DFT results

r2SCAN run on tetragonal AlAgSe2 [P-4m2, No. 115] (remark: without LO-TO splitting) finished: highest optical phonon frequency at Γ = 395 cm^-1
r2SCAN run on tetragonal Pt2YCa [P4/mmm, No. 123], uniaxial strain ε = +0.75% along [001] (remark: without LO-TO splitting) finished: highest optical phonon frequency at Γ = 230 cm^-1